Computed values

| crystal | space group | case | functional | net spin on the atom (in its Voronoi cell) [electrons] |
|---|---|---|---|---|
| diamond cubic Si | Fd-3m | N on Si's site next to Zn on Si's site, charge 0, spin 1/2, about Cs symmetry, nucleus: Si with 4 Si at 2.36 to 2.37 Å, 3.85 Å from the atom with the most spin, mean of 2 alike | PBEsol on HSE06 geometries | 0.016 |